Within LDA, BiAl2Ni4Sb in Pm is found to have a formation energy of -0.29 eV atom⁻¹.
Ti4CN3 in Cmmm ((010) in-plane biaxial strain of +0.8%) was studied in GFN1-xTB (tight binding), where its strain energy equals 1.864 meV/atom and its half-trace of the in-plane stress tensor (compression negative) equals 3.101 GPa.
Within PW91, Sn4Ag6CdLi5 in Fmm2 (uniaxial ε_[001] = -3%, ε⊥ = 0) is found to have a DOS within ~0.4 eV of EF of 0.265 states/eV per atom.
NiPtSi in P3m1 was studied in GGA-PBE, where its formation energy equals -0.53 eV atom⁻¹.
Within rev-vdW-DF2, ordered MoSe0.25Te1.75 in P3m1 (+0.5% uniaxial strain parallel to [1-100]) is found to have an orientationally averaged effective hole mass (harmonic average) of 1.424 mₑ, a strain energy of 0.202 meV/atom and a uniaxial normal stress (compression negative) of 0.578 GPa.
Cd2MgBr6 in P-3m1 was studied in WC, where its volume per atom equals 27.5 Å^3/atom.
An isolated sheet of BiScSb2Te6 (+1.5% in-plane biaxial strain) was studied in GGA-PBE (remark: doubtful), where its electron affinity equals 4.08 eV.
Within MEAM (force field), CoCu in Pmm2 (-0.75% biaxial strain in the (001) plane) is found to have a volume per atom of 11.5 Å^3/atom.
Ga2In2P3As in Pmm2 (uniaxial ε_[100] = +2%, ε⊥ = 0) was studied in GGA-PBEsol, where its orientationally averaged effective hole mass (harmonic average) equals 0.105 mₑ, its strain energy equals 3.468 meV/atom and its uniaxial normal stress (compression negative) equals 2.444 GPa.
Within LDA, Cu4Ag in C2/m ((100) in-plane biaxial strain of +1%) is found to have a DOS within ~0.2 eV of EF of 0.299 states/eV per atom.
AlGa2InP4 in Amm2 ((100) in-plane biaxial strain of -3%) was studied in GFN1-xTB (tight binding), where its strain energy equals 17.95 meV/atom and its half-trace of the in-plane stress tensor (compression negative) equals -4.267 GPa.
MnAu in Pm-3m was studied in r²SCAN (remark: not the ground state), where its formation energy equals -0.31 eV atom⁻¹.
Within PET-OMat-S (machine-learned potential), Hg4S2SeTe in P3m1 is found to have a minimum optical phonon frequency ω_min at the Γ point (imaginary modes negative) of 18.26 cm⁻¹.
Within TPSS, GaInNSb in Pmm2 is found to have a DOS within ~0.2 eV of EF of 0.276 states/eV per atom and an average electron speed at the Fermi level of 7.672 10⁵ m/s.
A sheet of Sb2Se3 (+2% uniaxial strain along a shortest lattice vector) was studied in GGA-PBEsol, where its calculated lowest direct bandgap equals 0.702 eV.
CuC2N2Te2 in C2/m was studied in GGA-PBE, where its DOS within ~0.2 eV of EF equals 0.114 states/eV per atom.
AlCu2Ag2 in R3m (uniaxial ε_[0001] = +3.6%, ε⊥ = 0) was studied in GGA-PBEsol, where its strain energy equals 9.500 meV/atom.
Within GGA-PBEsol, NiAs-type TiAs ((0001) in-plane biaxial strain of -0.8%) is found to have a volume per atom of 17.0 Å^3/atom.
ZrCu in Cm (+0.8% uniaxial strain parallel to [100]) was studied in EAM (force field) (remark: doubtful: it relaxed to a cell whose proportions differ from the given one's by over 8%), where its strain energy equals 0.492 meV/atom and its uniaxial normal stress (compression negative) equals 1.087 GPa.
V2TaNbO8 in Immm (+1.6% uniaxial strain along [001], other dimensions held) was studied in GGA-PBE, where its total magnetic moment per atom equals 0.33 μB/atom.
PbFe4Si3 in R3 was studied in revPBE (remark: doubtful: it includes the strain energy of another functional's geometry), where its formation energy equals 0.04 eV atom⁻¹.
Within GGA-PBE, ScFeLa2O6 in R-3 (-1.5% uniaxial strain parallel to [0001]) (remark: doubtful: the run may have ended in a false, metastable or unconverged electronic or spin state) is found to have a mean ε_trans of 0.437 %.
SbTe4 in P4/mcc was studied in revPBE, where its calculated energy gap equals 0.00 eV.
HfGe4SiN8 in C2/m (-2.25% uniaxial strain along [001]) was studied in GGA-PBEsol, where its lattice parameter a equals 10.23 Å, its lattice parameter b equals 5.877 Å, its cell length c equals 5.777 Å, its ρ equals 7.068 g/cm³, its avg. NN distance rNN equals 1.921 Å and its distance from nitrogen to the closest atom in its first coordination shell equals 1.853 Å.